{"formula": "Al(CH3CH(CH2)CH3)2(dmap) adsorbed on Al-terminated Ni2Al3(10-11)", "case": "dmap: 1-dimethylamino-2-propoxide", "xc": "rev-vdW-DF2", "C–O bond length in the adsorbate [Å]": 1.44, "longest C-N bond length in the adsorbate [Å]": 1.50}